Crystal  Symmetry  System  Theory  Result
La₅Zr₃N₈  #166  -  DFT-r2SCAN  r2SCAN resistivity of a square wire of width 8 nm at 300 K, including any spin-orbit correction 57.5 uOhm cm; Drude relaxation time at 300 K (r2SCAN, with any spin-orbit correction) 6.1 fs; phonon contribution to the resistivity at 77 K from Ziman's formula with the r2SCAN functional and any spin-orbit coupling (SOC) correction 4.38 uOhm cm; unscreened free-carrier plasma energy (r2SCAN meta-GGA, any SOC correction included) 4.57 eV; relative temperature coefficient of the electron-phonon resistivity, d(ln ρ)/dT, at 300 K 0.404 % per K; ratio of worst-direction to best-direction resistivity in r2SCAN, after any SOC correction 1.14
RbGeIO₆  #149  -  r²SCAN+rVV10  volume 15.4 Å³ per atom
ordered CdSiSb₀.₅As₁.₅  #5  temperature: 300  Boltzmann equation in PBEsol  directionally averaged lattice thermal conductivity κl at 300 K from the phonon BTE with PBEsol force constants 4.82 W/(m K); smallest principal value of the PBEsol BTE lattice thermal conductivity tensor at 300 K 4.40 W/(m K); κL,max/κL,min at 300 K from the PBEsol phonon BTE 1.22; average phonon linewidth-to-frequency ratio at 300 K from the Boltzmann transport equation with PBEsol 1.32 %; κC/(κP + κC) at T = 300 K (PBEsol phonon BTE) 1.66 %
CNGS (CNGS)  -  -  G0W0 with spin-orbit coupling  calculated VBM–CBM gap 6.30 eV
AgZn₂GaS₄  #121  -  DFT-r2SCAN  κL along a at 300 K (BTE, r2SCAN) 5.08 W/(m K); κL along b at 300 K (r2SCAN, phonon BTE) 5.08 W/(m K); lattice thermal conductivity κL in the c direction at 300 K from the phonon BTE with the r2SCAN functional 4.34 W/(m K); phonon mean-free-path at a normalised accumulated thermal conductivity of 0.5 at 300 K (Peierls–Boltzmann equation, r²SCAN) 99.7 nm; isotope-pure κph at T = 300 K, averaged over directions (BTE, r2SCAN) 4.90 W/(m K); four-phonon contribution to the total scattering rate of heat-carrying phonons at 300 K (BTE, r2SCAN) 24.0 %
Ba4In2Te2Se5  P4/mbm  -  DFT-r2SCAN  rigidity modulus 16 GPa; Young's modulus 40 GPa
InGaTe₃  #9  -  PBEsol, with HSE06's band energies  electron momentum relaxation time 35 fs; magnitude of the Seebeck coefficient at an electron concentration of 10¹⁸ cm⁻³ in that model 410 uV/K; conduction-band density-of-states mass from the HSE06 band structure 0.65 mₑ; acoustic scattering fraction of the p-type resistivity ρac/ρ (nearest 5%) 5 %; hole momentum relaxation time 32 fs; hole mobility μh along the most favorable axis, calculated with full matrix elements 270 cm2/V·s
La₄InSb₂  #122  (100)-oriented surface  r²SCAN+rVV10  surface energy 0.94 J m-2